## wurtzite GaN, Si at the N position, charge 0, spin 1/2, about C1 symmetry, nucleus: Ga with 3 N at 1.95 Å and 1 Si at 2.22 Å, 2.22 Å from the atom with the most spin
PBEsol on HSE06 geometries results
quadrupole coupling eQVzz/h of ⁶⁹Ga: -16.7 MHz
net spin on the atom (in its Voronoi cell): 0.002 electrons

## beta-Ga₂O₃, Ga vacancy, charge 0, spin 1/2, on the Ga site with 4 O at a mean 1.84 Å, about C1 symmetry, nucleus: Ga with 6 O at 1.92 to 2.20 Å, 2.2 Å from the atom with the most spin
DD-PBE0 on HSE06 geometries results
remark: this charge is never the stable one; the sign means little, as η is near 1
quadrupole coupling eQVzz/h of ⁶⁹Ga: -19.9 MHz

## InGaZnO4 [P2/m], Fe on Ga's site, Ga and Zn ordered in rows, charge +1, spin 2, about Cs symmetry, nucleus: Ga with 4 O at 1.87 to 1.91 Å, 3.1 Å from the atom with the most spin
PBEsol on HSE06 geometries results
quadrupole coupling eQVzz/h of ⁶⁹Ga: -11.1 MHz
net spin on the atom (in its Voronoi cell): 0.005 electrons